Calculations on La2Au4Zn3Cd [C222] with r2SCAN meta-GGA yield a mean separation ⟨d⟩ between cadmium and its 8 closest neighbors of 2.857 Å.
Calculations on Ge9Si7 [P3m1] (uniaxial strain ∥ [0001]: +0.8%) with HISS yield a calculated VBM–CBM gap of 1.00 eV.
With DFT (PBEsol), we obtain for O5PSb [P4/nmm] a bulk modulus K of 168 GPa.
Calculations on Co2P2SSe [P21] with DFT (PBEsol) yield an atomic volume of 13.4 Å³/atom.
With SG4, we obtain for CuHf3Ru2 [P4/mmm] an atomic volume of 16.5 Å³/atom.
Calculations on Fe2O5Sr3 [Immm] (external pressure of 6 GPa) with HSE06 hybrid DFT yield a net magnetization of 0.80 μB per atom.
Calculations on CsGaAsH [P3m1] with M06 yield a calculated lowest direct bandgap of 2.174 eV.
Calculations on As2S2Se [Pnnm] with DFT (PBEsol) yield a Hill-averaged shear modulus GH of 31.60 GPa, an E_VRH of 69.70 GPa, a max. Γ phonon freq. (computed cell) of 269.7 cm-1, a ν (Hill average) of 0.103, a polycrystalline longitudinal sound velocity of 4.008 km s⁻¹ and a transverse acoustic velocity vT in polycrystalline form of 2.666 km s⁻¹.
With DFT-LDA, we obtain for Cu2O2PbSe2Sr [P3m1] an atomic volume of 18.9 Å³/atom.
Calculations on As4Ga5Sb [I-4m2] with GFN1-xTB (tight binding) yield a min. optical phonon freq. at Γ (imag. as negative) of 31.54 cm-1.
With r2SCAN+D3(BJ)-ATM, we obtain for CdSTe3Zn3 [R3m] a min. optical phonon freq. at Γ (imag. as negative) of 48.82 cm-1, a direction-averaged optical dielectric constant of 7.295 and a static refractive index n(0) averaged over directions of 2.701.
With N12, we obtain for Co3PdC [Pm-3m] an electronic density of states near the Fermi level (within about 0.2 eV) of 1.144 states/eV per atom, a DOS spin polarization near EF of -61.20 % and a largest local magnetic moment (spin contribution) of 0.947 μB.
With DFT-LDA, we obtain for HfV2S4Se2 [P-3m1] (remark: doubtful) an atomic volume of 18.1 Å³/atom.
Calculations on GaLaSe2 [P21] with HSE06 hybrid DFT (remark: without LO-TO splitting) yield a highest Γ-point phonon frequency of 230 cm-1.
With HSE06 hybrid DFT, we obtain for AlC2Mo4Ti [P-6m2] an atomic volume of 13.3 Å³/atom.
Calculations on Al4Ga3Sb7 [R3m] with r2SCAN meta-GGA yield a calculated lowest direct bandgap of 0.804 eV.
Calculations on AlInP2 [P3m1] (external pressure of 1 GPa) with mBEEF yield an atomic volume of 22.7 Å³/atom.
Calculations on Ba2CuP2Pd [P-6m2] with vdW-DF-cx yield an enthalpy of formation of -0.91 eV/atom.
Calculations on β-gallium(II) sulfide [P63/mmc] (+3% axial strain along [11-20] at fixed cross-section) with rVV10 yield a strain energy of 6.268 meV atom⁻¹ and a stress along the uniaxial loading direction (positive for tension) of 2.904 GPa.
Calculations on γ′-Co3Ta with vdW-DF3-opt1 yield a min. optical phonon freq. at Γ (imag. as negative) of 171.3 cm-1.
With r2SCAN meta-GGA, we obtain for PtW [Pmma] an atomic volume of 15.3 Å³/atom.
Calculations on gallium vanadate [Cmcm] with PBEsol+U yield an atomic volume of 11.5 Å³/atom.
Calculations on Zr2PdAu [Fm-3m] with HSE06 hybrid DFT yield a calculated VBM–CBM gap of 0.00 eV.
Calculations on HfI8Zr3 [R3m] with DD-PBE0 yield a calculated VBM–CBM gap of 0.89 eV.
Calculations on LiNbO3-type zinc metatitanate [R3c] with DFT (PBEsol) (remark: without LO-TO splitting) yield a highest Γ-point phonon frequency of 767 cm-1.
With r2SCAN meta-GGA, we obtain for Fe2RhV [I4/mmm] (remark: doubtful) a min. optical phonon freq. at Γ (imag. as negative) of 160.2 cm-1.
With BLYP, we obtain for Ge7SiSn4 [P3m1] (under biaxial strain of -3% in the (0001) plane) an atomic volume of 28.3 Å³/atom.
With r2SCAN+D4, we obtain for AlGaO6Zn3 [R3m] an atomic volume of 10.7 Å³/atom.
Calculations on Pb2Pd [I4/mcm] (with the lattice vectors of PdIn2) with HSE06 hybrid DFT (remark: without LO-TO splitting) yield a highest Γ-point phonon frequency of 185 cm-1.
Calculations on AsHfPZr [P-6m2] with MACE-MPA-0 (machine-learned potential) yield an elastic tensor component C44 of 119.0 GPa, a ν (Hill average) of 0.234, a polycrystalline longitudinal sound velocity of 5.543 km s⁻¹, a transverse acoustic velocity vT in polycrystalline form of 3.265 km s⁻¹ and an elastic Debye temperature θD of 402.4 K.
Calculations on Ni2B [I4/mcm] (+1% biaxial strain in the (001) plane) with HSE06 hybrid DFT yield an electronic density of states near the Fermi level (within about 0.2 eV) of 0.390 states/eV per atom, a strain energy of 2.728 meV atom⁻¹ and an average in-plane stress (σxx + σyy)/2 (tensile > 0) of 4.667 GPa.
With DFT-LDA, we obtain for Al2AsIn2N3 [Pm] (remark: doubtful: it includes the strain energy of another functional's geometry) an enthalpy of formation of -0.41 eV/atom.